DFT results

Task: estimate the r2SCAN+rVV10 result for Cd1 Cs1 Nd1 Te3 in Cmcm (T/K = 300).
Answer: cubic forces at classical thermal displacements percent of harmonic 23, four phonon percent of heat carrying phonons scattering 13 and tunnelling percent of conductivity 8

Task: estimate the r²SCAN result for Fe1 Pt1 Sb2 Ti2 in I-42d (T/K = 300).
Answer: cubic forces at classical thermal displacements percent of harmonic 13, four phonon percent of heat carrying phonons scattering 3 and tunnelling percent of conductivity 2